First-principles data

- the gas-phase reaction SiMe3(NHiPr) → SiHMe3 + HN=CMe2: transition-state theory on r2SCAN-D4//PBE0-D3(BJ) (remark: not checked against measurements) log10 of the high-pressure-limit rate constant in s⁻¹ at 200 °C -20.6, log10 of the high-pressure-limit rate constant in s⁻¹ at 300 °C -14.8, log10 of the high-pressure-limit rate constant in s⁻¹ at 400 °C -10.7
- gas-phase dissociative electron attachment e⁻ + VEtCl3 → VCl3 + C2H5⁻: r2SCAN-D4//ωB97X-D3(BJ) (remark: not checked against measurements) reaction threshold energy from thermochemistry at 0 K 2.26 eV
- zinc-blende GaAs (space group F-43m), Zr on Ga's site, charge +1, no free-carrier scattering, 1e20 defects/cm³, 300 K, relaxation-time approximation: r2SCAN + T-matrix and Boltzmann transport (remark: this method missed its lab check on dopants that give free carriers; the defect's scattering is probably a little low) phonon frequency at 50% thermal conductivity accumulation 1.6 THz, MFP below which phonons contribute 50% of the lattice thermal conductivity 120 nm
- dried amorphous SiO2, with strained, exposed Si and 1.4 free OH per nm², C atom (bonded to 3 H and C) of intact adsorbed BuNH2, coverage 0.69 per nm²: r2SCAN+rVV10 (remark: one small patch, and a learned potential made the glass; the surface is metastable, as it has a lower form) r(C-H) 1.09 Å, interatomic distance between bonded C atoms 1.52 Å, height above the topmost non-hydrogen atom of the adsorbate-free surface 0.1 Å
- interstitial H atom in the vicinity of the a-HfO2/a-InGaZnO4 interface, amorphous HfO2 layer, 1.3 Å away from interface 1, bonded to 1 oxygen when the charge is +1 and to 2 hafnium when it is -1: HSE06 hybrid DFT (remark: one site in one model) M_tot (spin) for charge state +1 0.00 μ_B, nearest-neighbor distance of the H atom, to O, charge state +1 0.975 Å, partial charge of the hydrogen atom from intrinsic atomic orbitals, charge state +1 0.38 e
- gaseous IrF6, name: iridium hexafluoride: PBE0-D3(BJ)//ωB97X-D3(BJ) (remark: not checked against measurements; includes a large, rough spin-orbit shift) vertical electron affinity 5.36 eV, adiabatic electron affinity 5.61 eV, vertical electron detachment energy of the anion 5.95 eV
- N on O's site near the interface of amorphous SiO2 on amorphous InGaZnO4 (model 2), a-InGaZnO4 side of interface 1, d = 6.4 Å: r2SCAN meta-GGA (remark: one site in one model; a metastable level in HSE06; the glass itself may hold the carrier; a nearby site is lower; a lower state of another sort isn't counted; includes a wider rearrangement of the stack; the same calculation in HSE06 missed its lab check) Et − Ev (+2/+1), a-InGaZnO4 0.80 eV, Et − Ev (+1/0), a-InGaZnO4 0.35 eV
- Sn-doped m-ZrO2 (P21/c), 6.25 cat% Sn, stress-free, Zr30Sn2O64 SQS supercell, one configuration: HSE06 hybrid DFT mean strain-clamped static permittivity, electronic plus ionic 19.3, lowest principal low-frequency permittivity at constant strain, electronic plus ionic 16.1, intermediate principal value of the clamped static dielectric tensor 19.9, largest principal static dielectric constant at fixed strain 21.9